TiC on nitride planes Al·Al·Al·Al·Al·Al·Al·Al·Al·Al·Al·Al·Al·Ga on GaN at +0.3% strain, In in channel plane 4 was studied in PBE (remark: planes in order from the GaN), where its n_s equals 18.7 10¹²/cm², its mean value of the barrier height equals 2.23 eV, its minimum intralayer buckling δ_min of the nitride planes equals 0.57 Å, its depth of the two-dimensional electron system (2DES) equals 7.91 Å and its sub-band splitting equals 0.971 eV.